compound, symmetry, system, functional, remark, result
Ba₃Cu₆Si₂Ge, "C2/m, no. 12", -, SevenNet-l3i5 (machine-learned potential), -, bulk modulus 57 GPa
ordered Mg₀.₅Hg₀.₅S, "Cm, no. 8", -, r2SCAN, -, lattice constant a 13.60 Å; lattice constant b 4.114 Å; lattice constant c 7.047 Å; density 4.950 g/cm³; mean distance to the nearest neighbour 2.475 Å; β of the conventional cell 100.3 °
VP4, C2/m, -, HSE06, doubtful: it includes the strain energy of another functional's geometry, formation energy -0.40 eV per atom
BaCu2O2, I41/amd, "Br substituting for O, 1 in 12", HSE06, "doubtful: a missing or small moment may come from starting with too little spin, or none", theoretical widest gap near the Fermi level 2.236 eV; theoretical gap between filled and empty levels 0.000 eV; net spin moment of the cell 0.000 μB; largest spin moment on one atom 0.000 μB